Computed values

the dissociative (e,2e) reaction of gas-phase ClO₃F leading to neutral ClO₃ and the F⁺ ion was studied in CCSD(T)//ωB97X-D3(BJ) (remark: not checked against measurements), where its thermochemical threshold energy at 0 K equals 20.04 eV.
Within CCSD(T)//ωB97X-D3(BJ), the gas-phase dissociative electron attachment e⁻ + MoO2MeCl → Mo(O)MeCl⁻ + O (remark: not checked against measurements; some of this molecule's thresholds have a large triples correction) is found to have a thermochemical threshold energy at 0 K of 4.90 eV.
the gas-phase ion-pair formation e⁻ + IrOCl → IrO⁺ + Cl⁻ + e⁻ was studied in r2SCAN-D4//ωB97X-D3(BJ) (remark: not checked against measurements), where its thermochemical threshold energy at 0 K equals 9.89 eV.
Within B2GP-PLYP-D3(BJ)//ωB97X-D3(BJ), dissociative electron capture by Ru(OH)₃ in the gas phase giving Ru(OH)₂ + OH⁻ (remark: not checked against measurements) is found to have a thermochemical threshold energy at 0 K of 1.30 eV.
Within r2SCAN-D4//ωB97X-D3(BJ), the gas-phase dissociative ionization e⁻ + Co(CO)2(NO)(NCMe) → Co(CO)2(NO)⁺ + MeCN + 2 e⁻ (NCMe: acetonitrile) (remark: not checked against measurements) is found to have a thermochemical threshold energy at 0 K of 9.27 eV.
the gas-phase dissociative electron attachment e⁻ + Al(vinyl)Cl2 → AlCl2⁻ + C2H3 was studied in PBE0-D3(BJ)//ωB97X-D3(BJ) (remark: not checked against measurements), where its thermochemical threshold energy at 0 K equals 1.54 eV.
Within r2SCAN-D4//ωB97X-D3(BJ), the gas-phase dissociative electron attachment e⁻ + Mo(PhEt)(CO)3 → Mo(PhEt)(CO)2⁻ + CO (PhEt: ethylbenzene) (remark: not checked against measurements) is found to have a thermochemical threshold energy at 0 K of 1.15 eV.
Within r2SCAN-D4//ωB97X-D3(BJ), the gas-phase dissociative ionization e⁻ + HfCl(NMe2) → HfCl⁺ + NMe2 + 2 e⁻ (remark: not checked against measurements; the spin-orbit correction may lower a closed shell slightly too much) is found to have a thermochemical threshold energy at 0 K of 10.90 eV.
Within PBE0-D3(BJ)//ωB97X-D3(BJ), the gas-phase dissociative ionization e⁻ + AlMe2(nBu) → AlMe(nBu)⁺ + CH3 + 2 e⁻ (remark: not checked against measurements) is found to have a thermochemical threshold energy at 0 K of 9.05 eV.
Within PBE0-D3(BJ)//ωB97X-D3(BJ), the gas-phase dissociative ionization e⁻ + AlH(OMe) → Al(OMe)⁺ + H + 2 e⁻ (remark: not checked against measurements) is found to have a thermochemical threshold energy at 0 K of 10.15 eV.
WO₂⁺ formation from gas-phase WO₂F (e⁻ + WO₂F → WO₂⁺ + F + 2e⁻) was studied in B2GP-PLYP-D3(BJ)//ωB97X-D3(BJ) (remark: not checked against measurements), where its thermochemical threshold energy at 0 K equals 14.82 eV.
ion-pair production in the gas phase (e + IrHCl₃ → IrCl₃⁺ + H⁻ + e) was studied in ωB97M-V//ωB97X-D3(BJ) (remark: not checked against measurements; a ground state's spin is unsure), where its thermochemical threshold energy at 0 K equals 11.43 eV.